DFT results

Task: estimate the DFT (r2SCAN) result for Ti<sub>2</sub>Ta<sub>2</sub>CoAl<sub>7</sub> [Imm2].
Answer: net moment 0.11 μB/atom

Task: estimate the SCAN result for MgPt<sub>4</sub>PdSb [P4/mmm] (+1.5% biaxial strain in (001), no Poisson relaxation).
Answer: density of states within about 0.2 eV of the Fermi level 0.386 states/eV per atom

Q: What does hybrid DFT (HSE06) give for ordered Cs<sub>0.5</sub>Na<sub>0.5</sub>CdSb [P-3m1] (-1.5% [1-100] uniaxial strain)?
A: The computed band gap is 0.48 eV.

Task: estimate the DFT-PBEsol result for Mg<sub>2</sub>PbO<sub>4</sub> [C2/m].
Answer: median energy of the optical transitions 6.496 eV